Simulation summary

Task: estimate the rev-vdW-DF2//r²SCAN+rVV10 result for the etch step (*Si)2SiF2 + HF(g) → (*Si)SiF3 + *SiH (HF breaking the Si-Si back bond; once the site has reacted with 1 F2) on Si(100)-(2×1), with one F on each dimer atom (1.18 nm² cell) (remark: r2SCAN+rVV10 missed its lab check on barriers).
Answer: activation barrier (from the adsorbed state) 1.37 eV, transition-state energy (relative to the separated reactants) 1.09 eV, reverse barrier 2.23 eV and overall barrier (largest rise from any state to a later one) 1.37 eV

Task: estimate the HSE06-D3(BJ)//r²SCAN+rVV10 result for the reaction O-H* + B2H6 → O-B2H5* + H2 (first ligand exchange) on α-cristobalite SiO2(101) with 4.9 Q3 silanols (single Si-OH) per nm² (1.63 nm² cell) (remark: r2SCAN+rVV10 missed its lab check on barriers; a lower path may exist; other bonds change too).
Answer: activation barrier (from the adsorbed state) 0.96 eV, transition-state energy (relative to the separated reactants) 0.64 eV, reverse barrier (from the adsorbed products) 0.62 eV and overall barrier (largest rise from any state to a later one, desorption included) 0.96 eV